Simulation summary

Calculations on Ca2AlTiSi2O9F (space group P1) with r2SCAN meta-GGA yield a rms displacement along one axis at 298 K (Ca) of 0.102 Å, a rms displacement along one axis at 298 K (Al) of 0.063 Å, a rms displacement along one axis at 298 K (Ti) of 0.060 Å, a rms displacement along one axis at 298 K (Si) of 0.059 Å, a rms displacement along one axis at 298 K (O) of 0.077 Å and a rms displacement along one axis at 298 K (F) of 0.082 Å.
Calculations on Ni20Ga3B6 (space group Fm-3m) with r2SCAN meta-GGA yield a rms displacement along one axis at 298 K (Ni) of 0.067 Å, a rms displacement along one axis at 298 K (Ga) of 0.083 Å and a rms displacement along one axis at 298 K (B) of 0.072 Å.
With r2SCAN meta-GGA, we obtain for BiRh3O6 (space group Cmmm) a rms displacement along one axis at 298 K (Bi) of 0.078 Å, a rms displacement along one axis at 298 K (Rh) of 0.054 Å and a rms displacement along one axis at 298 K (O) of 0.068 Å.
Calculations on zirconium oxysulfide (ZrOS) (space group P2_13) with r2SCAN meta-GGA yield a rms displacement along one axis at 298 K (Zr) of 0.065 Å, a rms displacement along one axis at 298 K (O) of 0.077 Å and a rms displacement along one axis at 298 K (S) of 0.072 Å.
With r2SCAN+rVV10, we obtain for TlHgCl3 (space group Pnma) a rms displacement along one axis at 298 K (Tl) of 0.178 Å, a rms displacement along one axis at 298 K (Hg) of 0.163 Å and a rms displacement along one axis at 298 K (Cl) of 0.162 Å.
Calculations on bismuth diselenide (BiSe2) (space group C2/m) with r2SCAN+rVV10 yield a rms displacement along one axis at 298 K (Bi) of 0.131 Å and a rms displacement along one axis at 298 K (Se) of 0.127 Å.
With r2SCAN meta-GGA, we obtain for CuPS3 (space group P4_2/mnm) a rms displacement along one axis at 298 K (Cu) of 0.138 Å, a rms displacement along one axis at 298 K (P) of 0.106 Å and a rms displacement along one axis at 298 K (S) of 0.121 Å.
With r2SCAN+rVV10, we obtain for Mg3BiSb (space group P2_1/m) a rms displacement along one axis at 298 K (Mg) of 0.137 Å, a rms displacement along one axis at 298 K (Bi) of 0.136 Å and a rms displacement along one axis at 298 K (Sb) of 0.116 Å.